We ran r²SCAN on interstitial C at the 90° Shockley partial in C (space group Fd-3m) (Burgers vector 1/6⟨112⟩, line along ⟨110⟩, glide plane (111), core structure: glide set, with the double-period reconstruction, one defect per 10.1 Å of line) (remark: not checked against measurements) and found that its Fermi level above the bulk VBM at which the defect at the core changes between charge states +1 and 0 is 0.85 eV, its Fermi level above the bulk VBM at which the defect at the core changes between charge states 0 and -1 is 2.78 eV, its charge transition level ε(+1/0) in the bulk, relative to the VBM is 0.61 eV and its charge transition level ε(0/-1) in the bulk, relative to the VBM is 3.69 eV.
We ran r²SCAN on substitutional Cu on the Zn site at the S-core 30° Shockley partial in zinc(II) sulfide (space group F-43m, #216) (Burgers vector 1/6⟨112⟩, line along ⟨110⟩, glide plane (111), core structure: glide set, unreconstructed, one defect per 15.2 Å of line) (remark: not checked against measurements) and found that its charge transition level ε(0/-1) in the bulk, relative to the VBM is 0.71 eV.
We ran HSE06 on r2SCAN geometries on S on Sb's site at the Sb core of the 90° Shockley partial in GaSb (space group F-43m) (Burgers vector 1/6⟨112⟩, line along ⟨110⟩, glide plane (111), core structure: glide set, with the double-period reconstruction, one defect per 17.3 Å of line) (remark: not checked against measurements; includes the potential of a charged line, which depends on the cell; an electronic state is unsure) and found that its Fermi level above the bulk VBM at which the defect at the core changes between charge states -1 and -3 is 0.51 eV.
When Si on P's site at the Ga core of the 30° Shockley partial in GaP (space group F-43m) (Burgers vector 1/6⟨112⟩, line along ⟨110⟩, glide plane (111), core structure: glide set, with its core atoms paired along the line, one defect per 15.4 Å of line) is calculated with r²SCAN (remark: not checked against measurements; includes the potential of a charged line, which depends on the cell), the Fermi level above the bulk VBM at which the defect at the core changes between charge states +1 and -1 is 0.72 eV.
When Ge on P's site at the In core of the 90° Shockley partial in InP (space group F-43m) (Burgers vector 1/6⟨112⟩, line along ⟨110⟩, glide plane (111), core structure: glide set, with the double-period reconstruction, one defect per 16.7 Å of line) is calculated with r²SCAN (remark: not checked against measurements; includes the potential of a charged line, which depends on the cell), the Fermi level above the bulk VBM at which the defect at the core changes between charge states +1 and -1 is 0.86 eV.
We ran r²SCAN on substitutional Zn on the Si site at the Lomer dislocation core in elemental silicon (space group Fd-3m, #227) (Burgers vector 1/2⟨110⟩, line along ⟨110⟩, glide plane (001), core structure: 5/7 ring, one defect per 15.4 Å of line) (remark: not checked against measurements; the crystal between the cell's cores is strongly sheared) and found that its Fermi level above the bulk VBM at which the defect at the core changes between charge states -1 and -2 is 0.31 eV, its charge transition level ε(+1/0) in the bulk, relative to the VBM is 0.01 eV, its charge transition level ε(0/-1) in the bulk, relative to the VBM is 0.16 eV and its charge transition level ε(-1/-2) in the bulk, relative to the VBM is 0.45 eV.
When substitutional P on the Si site at a pure-edge threading dislocation (b = a) in carborundum (space group P6_3mc, #186) (4H polytype, Burgers vector 1/3⟨11-20⟩, line along [0001], glide plane (1-100), lowest core structure found, one defect per 10.1 Å of line) is calculated with r²SCAN (remark: not checked against measurements), the Fermi level above the bulk VBM at which the defect at the core changes between charge states +1 and 0 is 0.99 eV and the Fermi level above the bulk VBM at which the defect at the core changes between charge states 0 and -1 is 1.24 eV.
We ran r²SCAN on undissociated screw dislocation with interstitial Cu at its core, in zinc monoselenide (space group F-43m, #216) (Burgers vector 1/2⟨110⟩, line along ⟨110⟩, lowest core structure found, one defect per 16.0 Å of line) (remark: not checked against measurements) and found that its Fermi level above the bulk VBM at which the defect at the core changes between charge states +1 and 0 is 1.54 eV and its Fermi level above the bulk VBM at which the defect at the core changes between charge states 0 and -1 is 1.63 eV.